{"compound": "amorphous SiO2 surface bearing 4.1 OH groups per nm²", "system": "tetrakis(ethylmethylamido)hafnium adsorbed on a full inhibitor layer of (dimethylamino)trimethylsilane (bound by SiMe3(NMe2) + H* → SiC3H9* + C2H7N; 2.8 per nm²), 1.45 nm² surface unit cell", "method": "transition-state theory on r2SCAN+rVV10", "remark": "not checked against measurements; one patch of a glass that a learned potential made; the slab has a lower form; with estimated vibrations", "log10(k_des/s⁻¹) for molecular desorption at 150 °C": 12.9}
{"compound": "disordered RuO2 on Ru(0001) with an OH density of 3.8 nm⁻² (ruthenium native-oxide model)", "system": "tetrakis(dimethylamido)hafnium adsorbed on a full inhibitor layer of (dimethylamino)trimethylsilane (bound by SiMe3(NMe2) + H* → SiC3H9* + C2H7N; 2.5 per nm²), 1.57 nm² surface unit cell", "method": "transition-state theory on optB88-vdW//r2SCAN+rVV10", "remark": "not checked against measurements; its electronic state is in doubt; one patch of a glass that a learned potential made; with estimated vibrations", "log10(k_des/s⁻¹) for molecular desorption at 150 °C": 9.5, "log10(k_des/s⁻¹) for molecular desorption at 250 °C": 11.3, "log10(k_des/s⁻¹) for molecular desorption at 350 °C": 12.6}
{"compound": "amorphous HfO2 surface bearing 6.7 OH groups per nm²", "system": "tetrakis(ethylmethylamido)hafnium adsorbed on a full inhibitor layer of butanethiol (bound by BuSH + OH* → C4H9S* + H2O; 3.3 per nm²), 1.19 nm² surface unit cell", "method": "transition-state theory on ωB97M-V//r2SCAN+rVV10", "remark": "not checked against measurements; one patch of a glass that a learned potential made; with estimated vibrations", "log10(k_des/s⁻¹) for molecular desorption at 150 °C": 10.1, "log10(k_des/s⁻¹) for molecular desorption at 250 °C": 12.1}
{"compound": "β-Si3N4(0001) surface terminated with 6.0 OH nm⁻² and 6.0 NH nm⁻²", "system": "MoCl5 adsorbed on a full inhibitor layer of (dimethylamino)trimethylsilane (bound by SiMe3(NMe2) + H* → SiC3H9* + C2H7N; 2.0 per nm²), 1.50 nm² surface unit cell", "method": "transition-state theory on HSE06-D3(BJ)//r2SCAN+rVV10", "remark": "not checked against measurements; the slab has a lower form; with estimated vibrations", "log10(k_des/s⁻¹) for molecular desorption at 250 °C": 12.3}